According to DFT-HSE06, ZnSbO₂I (P2₁/m, #11) (remark: doubtful: it relaxed to a cell whose proportions differ from the given one's by over 8%) has a calculated smallest direct gap of 2.901 eV, a mh* (harmonic average over directions) of 0.878 m₀, a G_VRH of 11.55 GPa, an aggregate Young's modulus Y (VRH) of 28.33 GPa, a Poisson's ratio νH in the Hill approximation of 0.226 and a longitudinal sound velocity vl (polycrystalline) of 2.532 km/s.

According to HSE12s, GaNiPdTi (F4̄3m, #216) (remark: without LO-TO splitting) has a top zone-centre optical mode of 235 cm⁻¹.

According to DFT-HSE06, alpha-silver gallium oxide (R3̄m, #166) (pressure: 2.5 GPa) has a calculated smallest direct gap of 3.541 eV. Measurements on AgGaO2 (β, cristobalite structure, Pna21) at ambient pressure find a band gap of 2.18 eV.

At the DFT-PBEsol level, Al₂RhNb (P4/mmm, #123) (remark: without LO-TO splitting) shows a top zone-centre optical mode of 379 cm⁻¹.

According to r2SCAN+D3(BJ), V₃S₂ (I4/mmm, #139) (pressure: 3 GPa) (remark: without LO-TO splitting) has a top zone-centre optical mode of 421 cm⁻¹.

According to mBEEF, HgCd₅S₆ (P31m, #157) (remark: doubtful: it includes the strain energy of another functional's geometry) has an enthalpy of formation of -0.7 eV per atom.

According to DD-r2SCANH, AuNa₃S₂ (R3̄c, #167) has a calculated smallest direct gap of 4.904 eV.

At the DFT (LDA) level, SnCdPb₂Se₄ (P2/m, #10) shows a frequency of the lowest Γ-point optical mode (negative values denote imaginary frequencies) of 36.03 cm⁻¹.

At the DFT-r2SCAN level, CoCuS₂ (P2₁/m, #11) shows a lattice parameter a of 5.817 Å, a b-axis length of 3.355 Å, a lattice constant c of 6.849 Å, a theoretical density of 4.836 g cm⁻³, a mean NN distance of 2.171 Å and a β angle of the conventional unit cell of 106.5 °.

According to DFT-r2SCAN, BaCaZn2Ge2 (P-3m1) has a lattice parameter a of 4.349 Å, a lattice constant c of 8.926 Å, a theoretical density of 5.150 g cm⁻³ and a mean NN distance of 2.786 Å.

According to SCAN, GaRhRuZr (F4̄3m, #216) (under +1.12% shear between [110] and [001]) has a near-Fermi-level density of states (DOS, window half-width ≈ 0.2 eV) of 0.082 states/eV per atom.

At the vdW-DF-cx level, Au₂B (Pnnm, #58) shows an average volume per atom of 15 Å³/atom.

At the DFT-HSE06 level, Ru₃Mo (Pm3̄m, #221) shows a calculated electronic band gap of 0.0 eV.

According to DFT-r2SCAN, Rb4HCl3 (Cmmm) (remark: without LO-TO splitting) has a top zone-centre optical mode of 480 cm⁻¹.

According to DFT-r2SCAN, Al₂Pt₂AgLa (Cccm, #66) has a lattice parameter a of 5.797 Å, a b-axis length of 9.705 Å, a lattice constant c of 8.030 Å, a theoretical density of 10.16 g cm⁻³ and a mean NN distance of 2.691 Å.

At the DFT-PBEsol level, Al4As3Sb (Amm2) shows an average volume per atom of 24 Å³/atom.